DFT results

H interstitial in 3:1:1 (In:Ga:Zn) amorphous In-Ga-Zn oxide (168-atom sample no. 4) was studied in HSE06 (relaxed in HSE06) (remark: a learned potential made the glass; not checked against measurements; the RPA puts such levels lower in energy), where its charge transition level ε(+1/-1) below the CBM using the lowest-energy site of each charge state (-1 state restricted to the hydride) equals -1.03 eV and its Ec − E(+1/-1), lowest-energy site for each charge state equals -0.75 eV.

Within DFT (r2SCAN), a Mg_{i} center in B-tantala (remark: a lower state may be missing) is found to have a number of unpaired electrons per defect of charge +2 of 0.0 and a number of unpaired electrons per defect of charge +1 of 1.

Within r²SCAN+rVV10, AlMe3 adsorbed on zinc-blende ZnS(110), with one H2S for each top Zn, a third of them split into SH and H (coverage 0.82 per nm², intact) (remark: not checked against measurements; counts from the monomer, though the vapour can be largely dimers) is found to have an adsorption energy (negative if bound) of -0.96 eV.

Within PBE0-D3(BJ)/SMD//B3LYP-D4 with no outer waters, the reaction [Ba(H2O)9]²⁺ + HPO4²⁻ ⇌ [Ba(HPO4)(H2O)8] + H2O in aqueous solution (ligand, in any protonation state: phosphate) (remark: the same calculation in ωB97M-V/SMD missed its lab check; the method's mean absolute error on like measurements is 8.8 log units) is found to have a lg K for complex formation at 25 °C of 7.7.